vdW-DF gives TiNb2Ru4Al (R-3m) a density of states within about 0.4 eV of the Fermi level of 0.625 states/eV per atom.
LAK gives LaTa2SiGeC (P4mm) a density of states within about 0.4 eV of the Fermi level of 0.499 states/eV per atom.
optB88-vdW gives In substituting for Zn (In_Zn) in Sr2ZnSb2 (Cmc21) (1 in 6) a theoretical widest gap near the Fermi level of 0.347 eV and a theoretical gap between filled and empty levels of 0.000 eV.
optPBE-vdW gives a neutral Sn-on-Se antisite defect (Sn_Se) (next to 1 In and 5 Sn) in InSn3Se4 (P4/mmm) (32-atom cell) a density of states within about 0.4 eV of the Fermi level of 0.290 states/eV per atom.
rVV10 predicts that Li substituting for Cu (Li_Cu) in CuAuF5 (C2/c) (1 in 4) (remark: doubtful) has a net spin moment of the cell of 2 μB.
PBEsol+SOC gives Pu3Ga (Pm-3m) (remark: not the ground state) a magnetic moment of 3.5 μB per atom.
vdW-DF-cx predicts that a neutral Y vacancy in La2YO3 (P-3m1) (24-atom cell, from the pure elements) (remark: doubtful: it includes the strain energy of another functional's geometry) has a formation energy of 2.5 eV.
DFT-r2SCAN predicts that TiNbRu2 (110) (P4/mmm) (4.3 Å film) has a mean distance to the nearest neighbour of 2.548 Å, a distance between the film's outermost nuclei of 2.237 Å and a shortest distance between two atoms of 2.510 Å.